CCaLi2 [Pmmn] by r2SCAN → mass density 1.96 g/cm^3, E_coh 2.96 eV atom⁻¹, DOS at the Fermi level 0.071 per eV per atom
Bi3Mg4Na4Sb [P4mm] by r2SCAN+rVV10 → magnetic moment per atom 0.00 μB per atom
Mo4TaTi2 [R-3m] by r2SCAN → calculated bandgap energy 0.00 eV
CGeY3 [Pm-3m] by r2SCAN+rVV10 → volume-normalized absorption cross-section of a small spherical particle in water, averaged over λ = 700–1350 nm 5.3 μm² per μm³, volume-normalized absorption cross-section of a small spherical particle in water, averaged over λ = 400–700 nm 15.2 μm² per μm³